Q: What does r2SCAN shifted to the HSE06 gap give for AgCuSbO4 in Imma?
A: The refractive index at long wavelengths is 2.17, the electronic permittivity is 4.70, the refractive index at 589 nm is 2.46, the birefringence at long wavelengths is 0.139, the birefringence at 589 nm is 0.346 and the onset of direct absorption at 1 per μm is 2.04 eV.